Q: What does transition-state theory on rev-vdW-DF2//r2SCAN+rVV10 give for the reaction Hf(MeCp)2Me(OMe) → Hf(MeCp)2(OMe)* + Me* (Hf(MeCp)2Me(OMe) = methoxo(methyl)bis(methylcyclopentadienyl)hafnium) at a full inhibitor layer of aniline (bound by aniline → C6H6N* + ½ H2; 2.7 per nm²) on bare W(110) slab (supercell area 1.48 nm², p_gas = 10 Pa) (remark: not checked against measurements; from a constrained structure, not a true saddle; its electronic state is in doubt; with estimated vibrations)?
A: The log k (base 10, k in s⁻¹) for the surface reaction from the adsorbed state at 250 °C is -19.3.